First-principles data

## Pd₂S [P6₃/mmc, no. 194]
DFT-LDA results
density of states within about 0.4 eV of the Fermi energy: 0.538 states/eV per atom

## ordered LiTa₀.₅Nb₀.₅O₂ [P-3m1, no. 164], (2+2) SL
r2SCAN meta-GGA results
atomic volume: 9.5 A^3/atom

## Pd₂AgAl [P4/mmm, no. 123]
DFT-LDA results
density of states within about 0.4 eV of the Fermi energy: 0.296 states/eV per atom

## ordered SnPbS₀.₅Se₀.₅Te [R-3m, no. 166], (4+4) SL
PET-MAD-S 1.6 (machine-learned potential) results
bulk modulus B_0: 44 GPa

## Hf2AuIn [I4/mmm]
PET-OMat-S (machine-learned potential) results
atomic volume: 20.3 A^3/atom

## K2FeRuO6 [Fm-3m], 1 + 1 superlattice
r2SCAN meta-GGA results
remark: doubtful
atomic volume: 11.9 A^3/atom

## Ti₃In [Pmmn, no. 59]
GGA-PBEsol results
ΔH_f: -0.17 eV per atom

## MoNi [Pmma]
DFT-LDA results
density of states within about 0.4 eV of the Fermi energy: 0.870 states/eV per atom

## L12 PtNi3 [Pm-3m]
PET-OMat-S (machine-learned potential) results
atomic volume: 12.1 A^3/atom

## BSe, sheet, bilayer, parallel stacking, Se over B
HISS results
computed energy gap: 3.72 eV

## Cu3AsSe2S2 [Cmm2], 1 + 1 superlattice
r2SCAN+D4 results
computed energy gap: 0.00 eV

## ordered CrCoSi₀.₅Ge₀.₅ [P-3m1, no. 164], (2+2) SL
GGA-PBEsol results
atomic volume: 11.5 A^3/atom